Task: estimate the Boltzmann equation in r2SCAN+rVV10 result for MgS (F-43m).
Answer: proportion of κL due to wave-like phonon tunnelling at 300 K (Boltzmann equation, r2SCAN) 0.47 %, κph anisotropy ratio (max/min, 300 K, r2SCAN-BTE) 1.00, lowest directional κL at 300 K (r2SCAN, phonon BTE) 41.97 W/m·K, r2SCAN BTE mode-averaged phonon linewidth normalized by frequency at 300 K 0.66 %, BTE-calculated mean phonon thermal conductivity κph at 300 K using the r²SCAN functional 41.97 W/m·K and average lattice thermal conductivity at 300 K for a grain size of 20 nm (r2SCAN+rVV10) 10.02 W/m·K

Q: What does r2SCAN meta-GGA give for K2PtC2 (potassium platinum carbide) (P-3m1)?
A: The highest principal lattice thermal conductivity (LTC) at 300 K from an r2SCAN phonon BTE calculation is 21.07 W/m·K.